Simulation summary

Within HSE06 on r²SCAN geometries, a Ga atom (bonded to 4 O; 3.87 Å from the defect) at interstitial H (charge -1; as H on metal; nearest metals Ga at 1.6 Å, Zn at 2.4 Å, Ga at 3.3 Å, Zn at 3.4 Å and Zn at 3.5 Å) in InGaZnO4 in a low-density amorphous state at 4.75 g/cm³ (remark: such values missed their lab check; a learned potential made the glass; usually not the lowest form at this charge) is found to have a ⁷¹Ga QCC (C_Q) of 17.4 MHz. Within DFT-r2SCAN, a Ga atom (bonded to 4 O; 3.83 Å from the defect) at an O vacancy holding one H (charge +1; as H on metal; the missing O was bonded to 2 In and 2 Ga; nearest metals Ga at 1.8 Å, Ga at 2.1 Å, In at 2.5 Å, In at 2.5 Å and Zn at 3.2 Å) in amorphous oxide with a metal composition of In:Ga:Zn = 4:2:3 (remark: such values missed their lab check; a learned potential made the glass; the sign means little, as η is near 1) is found to have a ⁷¹Ga QCC (C_Q) of -8.2 MHz and an asymmetry parameter of the nuclear quadrupole interaction of 0.95. A Ga atom (bonded to 5 O; 3.94 Å from the defect) at interstitial H (charge -1; as a hydroxyl; nearest metals Ga at 2.5 Å, Ga at 2.6 Å, Ga at 2.6 Å, Ga at 2.7 Å and Ga at 3.0 Å) in Ga2O3 (amorphous) was studied in DFT-r2SCAN (remark: such values missed their lab check; a learned potential made the glass; metals trap two of the electrons, and in HSE06 such forms are almost never as stable as charge +1), where its ⁷¹Ga QCC (C_Q) equals 15.2 MHz and its asymmetry parameter of the nuclear quadrupole interaction equals 0.20. A Ga atom (bonded to 4 O at 1.79 to 1.86 Å) in amorphous In-Ga-Zn oxide (In:Ga:Zn = 1:2:1) (defect-free, quenched sample 4) was studied in HSE06 on r²SCAN geometries (remark: such values missed their lab check; a learned potential made the glass), where its ⁷¹Ga QCC (C_Q) equals 16.6 MHz.